- NbS2Br2 (C2/m), T/K = 300: r2SCAN+rVV10 phononic part of the thermal conductivity 4.8 W/(m K), lattice thermal conductivity κ_l in the absence of isotopic disorder 4.9 W/(m K), κ_L at 100 nm grain size 3.1 W/(m K), lattice thermal diffusivity 3.2 mm²/s, constant-volume heat capacity 1.53 MJ/(m³ K), heat-capacity-weighted mean anharmonic linewidth relative to frequency (%) 1.1
- MgBeS2 (I-42d), T/K = 300: r2SCAN κ_L ∥ a (within one 100 nm grain) 13 W/(m K), phonon thermal conductivity in the b direction inside one 100 nm grain 13 W/(m K), lattice thermal conductivity along the c axis within a single 100 nm grain 11 W/(m K)
- DyNiBi (F-43m): r2SCAN (remark: signs depend on the cell's orientation) piezoelectric coefficient d14 4.3 pC/N
- ThGeSe (I4/mmm): PBEsol+SOC room-temperature resistivity 35 micro-ohm cm